Computed values

| Compound | Space group | Method | Formation energy per atom [eV atom⁻¹] | lab value |
|---|---|---|---|---|
| VCu2Au | P4/mmm | r²SCAN | 0.1 | - |
| Ti8C4N3 | C2/m, monoclinic | r²SCAN | -1.4 | - |
| FeZn | P4/mmm, tetragonal | r²SCAN | 0.0 | - |
| Zn2Nb2Se5 | P3, trigonal | r2SCAN+rVV10 | -0.9 | - |
| Cr2Ga7Ge | R-3m | r²SCAN | -0.1 | - |
| InZrSbO6 | P321, trigonal | r2SCAN+rVV10 | -2.4 | - |
| CuSnOF7 | P21/c | r2SCAN+rVV10 | -2.0 | - |
| B2O3 | C2, monoclinic | r2SCAN+rVV10 | -2.5 | B2O3 (hexagonal, P3121): formation enthalpy = -1272 kJ/mol |